Within a mean-field microkinetic model on optB88-vdW//rev-vdW-DF2 (worse than guessing on published processes), Mo growth on Mo(110) by thermal ALD, half-cycle A: MoOF₄, half-cycle B: N₂H₄ (doses: 10 Pa for 2 s then 100 Pa for 10 s, with 5 s purges) (remark: this model missed its lab check; saturation is unsure, as dense layers rebuild the surface; no growth of Mo, with solid MoN favoured; that may be false, as this functional puts deposition too far uphill) is found to have a net growth per cycle (GPC) of Mo at 200 °C of 0.00 atoms/nm², a net growth per cycle (GPC) of Mo at 300 °C of 0.00 atoms/nm² and a net growth per cycle (GPC) of Mo at 400 °C of 0.00 atoms/nm².
Within DFT (PBEsol), Ti substituting for Sc at the Σ5 (310)[001] symmetric tilt grain boundary in L1_2-Al₃Sc (one solute atom per 1.06 nm²) (remark: not checked against measurements) is found to have an effect of solute on work of separation, per solute atom, Rice-Wang (positive = cohesion-enhancing, negative = embrittling), ground-state solute site on either fracture surface of 0.11 eV.
Within RPBE, oxygen at the Σ5 (001) twist grain boundary in face-centered cubic copper (one solute atom per 0.64 nm²) (remark: the same calculation in r2SCAN missed its lab check) is found to have a segregation energy at the most stable site, relative to an interstitial site in bulk Cu (negative = favorable segregation) of -0.72 eV.
a (010)-oriented freestanding β-Ga₂O₃ (C2/m) film 10 cation layers thick (indexed on a 12.2 × 3.0 × 5.8 Å cell, with 3 HCl taken up on each face per 69 Å² cell) was studied in LDA on r²SCAN+rVV10 geometries (remark: not checked against measurements; sensitive to the arrangement of H), where its absolute difference in E_vac between the top and bottom surfaces equals 0.37 eV.
Within RPBE//rev-vdW-DF2, the reaction cyclo[CH(Si)CHCHCHCH]* → (Cp)* + Si* on Si-terminated TiSi(210) (axes b < c < a) (remark: the saddle has no imaginary mode on a rigid slab; the saddle is mainly another motion than the bond's breaking) is found to have a transition-state energy relative to the adsorbed reactant of 0.50 eV.
the 6-cation-layer rutile (P42/mnm) TiO₂(100) slab in vacuum (2×2 cell, with 8 H2O taken up on each face per 54 Å² cell) was studied in r²SCAN+rVV10 (remark: the same calculation in HSE06 missed its lab check; some molecules are loosely bound and turn easily; sensitive to the arrangement of H; the k-mesh can miss a band edge), where its ionisation potential from the bulk valence band maximum averaged over the two faces equals 6.21 eV.
An ordered monolayer of the silanetriol C12H28O3Si (O-H* + R-Si(OH)3 → O-Si(OH)2R* + H2O, R = dodecyl) on hydroxylated α-Al2O3(0001), with 15.3 bridging OH per nm² (5.11 molecules per nm², 1 per cell) was studied in rev-vdW-DF2 (remark: the silanes aren't cross-linked), where its number of gauche defects in the chains equals 0 per cell, its average number of bonds anchoring the adsorbate to the surface equals 1 per molecule and its Si_ads–O_surf bond distance equals 1.66 Å.
the loss of I⁻ from BCl₂I on gas-phase electron attachment to leave neutral BCl₂ was studied in ωB97M-V//ωB97X-D3(BJ) (remark: not checked against measurements), where its thermodynamic threshold (T = 0 K) equals 0.49 eV.
Within RPBE//rev-vdW-DF2, SiHN(CH₃)₂(ads) → SiN(CH₃)₂(ads) + H(ads) on C54-TiSi₂(131) (Si/Ti termination, a < b < c) (remark: not checked against measurements) is found to have a ΔE_rxn (species adsorbed separately) of 0.01 eV.
The reaction Ta(NtBu)(NMe2)3 → C10H26N4Ta* + H* (by C-H scission; Ta(NtBu)(NMe2)3 = (tert-butylimido)tris(dimethylamido)tantalum) at a full inhibitor layer of (dimethylamino)trimethylsilane (bound by SiMe3(NMe2) → SiC5H14N* + ½ H2; 2.0 per nm²) on clean W(110) (1.48 nm² cell) was studied in r²SCAN+rVV10 (remark: the inhibitors move aside, over an unknown barrier), where its q_Bader of the reacting C atom at the transition state equals 0.14 e and its q_Bader of the reacting H atom at the transition state equals -0.14 e.
Within r²SCAN-D4//ωB97X-D3(BJ), the gas-phase dissociative ionization e⁻ + AlH2(NEt2) → AlH(NEt2)⁺ + H + 2 e⁻ (remark: not checked against measurements) is found to have a thermodynamic threshold (T = 0 K) of 9.62 eV.
The reaction C4H12NOSi* + H2O → C4H13NOSi + OH* at a full inhibitor layer of bis(dimethylamino)dimethylsilane (bound by SiMe2(NMe2)2 + H* → SiC4H12N* + C2H7N; 3.1 per nm²) on amorphous Ta₂O₅ with 4.7 OH/nm² (1.27 nm² cell) was studied in HSE06-D3(BJ)//r²SCAN+rVV10 (remark: r2SCAN+rVV10 missed its lab check on layers' densities and losses; a lower path may exist; one patch of a glass that a learned potential made; the products lie above the transition state; the slab has a lower form), where its activation barrier relative to the adsorbed state equals 0.76 eV and its energy of the transition state with respect to the separated reactants equals 0.11 eV.